DFT results

According to r²SCAN, La₃Al₂Si₂ (space group No. 12) has a DOS at the Fermi level of 0.51 per eV per atom.
According to r²SCAN, LaNiIn₂ (space group No. 63) has a 450 nm reflectance of 53 %, a 550 nm reflectance of 54 %, a 633 nm reflectance of 54 % and a 650 nm reflectance of 54 %.
According to r2SCAN+rVV10 shifted to the HSE06 gap, Bi₂Po₂S (space group No. 166) has a refractive index at 589 nm (E ⊥ c) of 6.27 and a c-axis refractive index at 589 nm of 6.06.
According to r²SCAN, the Mössbauer signal from 197Au nuclei in antiperovskite Ca₃AuN has an Au quadrupole splitting of 0.00 mm/s.
According to r²SCAN, the Mössbauer signal from 99Ru nuclei in MnRuAs₆ (space group No. 12) has a Ru isomer shift relative to Ru metal of -0.34 mm/s, an e²qQ for Ru of 0.09 mm/s, an EFG V_zz (Ru) of 1.16 ×10²¹ V/m² and a Ru-site field-gradient asymmetry parameter of 0.41.
According to r²SCAN, LaAu₄In₃ (space group No. 166) has an imaginary part of the interband dielectric function at 3 eV of 13 and an imaginary part of the interband dielectric function at 5 eV of 4.6.
At the r²SCAN level, Mn2RuN (space group R3m) shows a maximum local spin magnetic moment μ_spin within a sphere of 3.07 Bohr magnetons.
According to r²SCAN, Pt₃Cu₂Ga (space group No. 65) has a mean imaginary part of the interband dielectric function from 800 to 2500 nm of 22.
According to r²SCAN, Ti₄PdIn₅ (space group No. 123) has an average Bader charge of Ti of 0.86 e, an average Bader charge of Pd of -0.59 e and an average Bader charge of In of -0.57 e.
According to r²SCAN, LaPtGa₂Ge (space group No. 107) has a ρ × λ (worst axis) of 21.8 ×10⁻¹⁶ Ω m².
According to r²SCAN, Ba₃AgIn₂ (space group No. 65) has an unscreened plasma energy of the conduction electrons of 3.56 eV, a lowest principal unscreened plasma frequency of 2.60 eV, a lowest plasmon energy of 9.05 eV, a LSPR quality factor −ε′/ε″ (λ = 633 nm) of 0.30, a solar absorptance α_s (opaque) of 41 % and a visible light transmittance of a 10 nm film of 33 %.
At the r²SCAN level, Y₃Co₃In (space group No. 63) shows an average Bader charge of Y of 1.49 e, an average Bader charge of Co of -1.24 e and an average Bader charge of In of -0.75 e.
According to r2SCAN+U, Na3V(CO3)(PO4) (space group P21/m) has an EFG V_zz (V) of 1.95 ×10²¹ V/m², a V-site field-gradient asymmetry parameter of 0.22, an absolute value of the nuclear quadrupole coupling constant of vanadium of 2.45 MHz, a highest V NQR frequency of 0.522 MHz, an EFG V_zz (C) of 2.94 ×10²¹ V/m² and a C-site field-gradient asymmetry parameter of 0.11.
According to r2SCAN+rVV10, C₁₄H₁₄Cl₂Sn (space group No. 15) has a 5s-projected electron count per Sn site in the occupied bands of 1.2, a band center ε_5s − E_VBM of occupied Sn states of -7.30 eV, a 5p-projected electron count per Sn site in the occupied bands of 1.6, a 2p-projected electron count per C site in the occupied bands of 3.1, a 1s-projected electron count per H site in the occupied bands of 0.7 and a band center ε_1s − E_VBM of occupied H states of -5.59 eV.
According to r²SCAN, LaNiPdSb₂ (space group No. 129) has a 4d-projected electron count per Pd site in the occupied bands of 9.4, an occupied Pd 4d band centre relative to E_F of -3.21 eV, a 5s-projected electron count per Sb site in the occupied bands of 1.6, an occupied Sb 5s band centre relative to E_F of -9.97 eV, a 5p-projected electron count per Sb site in the occupied bands of 3.5 and an occupied Sb 5p band centre relative to E_F of -3.63 eV.
According to r²SCAN, La₂NiPdSi₄ (space group No. 38) has a Ni–Si nearest-neighbor distance of 2.34 Å, a Pd–Si nearest-neighbor distance of 2.43 Å, a shortest Si–Si bond length of 2.46 Å and a La–Si nearest-neighbor distance of 3.12 Å.